ωB97X-D3(BJ) predicts that gaseous Co(SiCl3)(CO)3⁺ (doublet, cation of: tricarbonyl(trichlorosilyl)cobalt) has a ZPVE of 0.849 eV.
transition-state theory on optB88-vdW//r2SCAN+rVV10 gives HfCl4 adsorbed on a full inhibitor layer of trimethoxy(propyl)silane (bound by Si(nPr)(OMe)3 → SiC5H13O2* + CH3O*; 1.3 per nm²), less one molecule per cell, on clean TiSi2(001) with the C54 structure (1.57 nm² cell, gas at 10 Pa) (remark: not checked against measurements; the slab has a lower form; with estimated vibrations) a log10(equilibrium coverage) of the molecularly adsorbed species at 250 °C, as a fraction of sites and with reactions neglected of 0.0.
ωB97M-V//ωB97X-D3(BJ) predicts that gaseous MoH4 (name: molybdenum tetrahydride) has a contribution of molybdenum 4d atomic orbitals to the molecular orbital that loses an electron on vertical ionization of 99 % and a root-mean-square orbital radius r_rms of the electron removed by vertical ionization of 1.1 Å.
ωB97M-V/SMD//B3LYP-D4 predicts that the first transition state in the aqueous oxidation of the Ge-Si bond of Ge(SiH3)2(OH)-SiH3 (a cluster model of SiGe) by H2O2 (3 further explicit waters, etchant at 1 mol/L, multistep oxidation; at this point: Si-O forms and 2 H transfers) has a WBI(Ge–Si_leaving) of 0.91, a q_IAO(central Ge) of 0.23 e and an IAO partial charge of the leaving silicon atom of 0.58 e.
CCSD(T)//ωB97X-D3(BJ) gives gaseous CdI (name: cadmium monoiodide) (remark: not checked against measurements) a vertical ionization potential of 8.10 eV, an AIE of 8.10 eV and an adiabatic electron affinity EA_ad of 2.49 eV.
PBEsol ΔSCF on r2SCAN+rVV10 geometries gives a surface Ti atom (bonded to 5 N, and to S of the adsorbate; 0.1 Å below the adsorbate-free surface's top heavy atom) beside intact adsorbed BuSH on clean TiN(100) surface (coverage 0.86 per nm²) (remark: its lab check passed, but had no case like this; its calibration, in a metal, may not carry over) a Ti 2p3/2 core-level binding energy relative to EF (calibrated against one experimental peak) of 454.81 eV.
ωB97M-V//PBE0-D3(BJ) gives the gas-phase reaction TeH(iPr) → TeH + iPr (remark: spin-orbit coupling is treated only roughly) a bond dissociation energy at 298 K (as an enthalpy) of 198.2 kJ mol⁻¹, a G(products) − G(reactants) at 298 K and 1 bar of 152 kJ mol⁻¹, a G(products) − G(reactants) at 500 K and 1 bar of 120 kJ mol⁻¹ and a G(products) − G(reactants) at 700 K and 1 bar of 90 kJ mol⁻¹.
LAK on r2SCAN geometries predicts that an In atom (bonded to 5 O at 2.07 to 2.39 Å) in amorphous InGaZnO4 with a low mass density of 5.53 g cm⁻³ (defect-free, quenched sample 5) (remark: such values missed their lab check, which had only other elements; a learned potential made the glass; the sign means little, as η is near 1) has a ¹¹⁵In quadrupolar coupling constant C_Q of 187 MHz.
r2SCAN predicts that O-deficient site (V_O) with added N close to the a-HfO2/a-InGa3Zn2O8 interface (1.0 Å into the amorphous HfO2 from interface 1) (remark: one site in one model; one charge is only metastable; includes a wider rearrangement of the stack; the same calculation in HSE06 missed its lab check) has an E(+3/+2) − EV, with EV of amorphous InGa3Zn2O8 of 1.74 eV.
HSE06 gives interstitial P in wurtzite InN (P63mc) (with the pure elements as reservoirs) (remark: an unsure finite-size correction; a lower state may be missing; the guest may have taken a host atom's site; not checked against measurements) a formation energy for EF in the middle of the band gap of -0.08 eV, a lowest-formation-energy charge state at midgap of 5 e and a charge-state +5 formation energy (EF at the VB maximum) of -1.78 eV.
PBEsol ΔSCF on HSE06 geometries gives a Si atom (bonded to 2 O at 1.62 to 1.76 Å with an angle of 102°; 3.4 Å from the defect's centre; 2.4 Å into the amorphous SiO2 from the interface) at interstitial Hf (charge 0; 1.1 Å into the amorphous SiO2 from the interface) in a stack of m-HfO2(001) on a-SiO2 (remark: atoms' shifts narrowly missed their lab check; one small model of the interface; includes a wider rearrangement of the stack; atoms move off their sites; a final state kept from drawing electrons into an empty level; the frozen core made Si's shifts 12% too large in test molecules) a ΔBE (Si 2p, same atom, with defect minus without) of -1.15 eV, an initial-state contribution to the Si 2p core-level shift relative to the same atom without the defect of -1.22 eV and a core-hole screening contribution to the Si 2p shift with respect to the same atom in the absence of the defect of 0.07 eV.
r2SCAN+rVV10 gives a free-standing Hf0.5Zr0.5O2 slab (parent phase: polar orthorhombic Pca21, orientation: (111), cation layers: 4) (polar axis c, Hf and Zr in alternate planes, with 4 H2O taken up on each face and 1 × (H⁺ taken off on the positive face and H⁺ added on the negative face) per 45 Å² cell) (remark: not checked against measurements) a mean M–(μ_3-O) bond distance on the face with positive bound charge of 2.13 Å, an average Bader charge on O atoms bonded to 3 cations at the positively polarized surface of -1.31 e, a mean M–(μ_4-O) bond distance on the face with positive bound charge of 2.19 Å, an average Bader charge on O atoms bonded to 4 cations at the positively polarized surface of -1.34 e, a d_avg(OH–cation) for 1-coordinate OH at the positive polar surface of 2.16 Å and an average Bader charge of OH coordinated to 1 cation on the positively polarized surface of -0.71 e.